a single Au adatom on bare rutile TiO2(110) (unreacted with the surface) was studied in PBEsol (remark: the same calculation in r2SCAN+rVV10 missed its lab check; depends on the slab's thickness), where its E$_b$ = E$_{slab}$ + E$_{atom}$ − E$_{slab}$+atom equals 0.82 eV.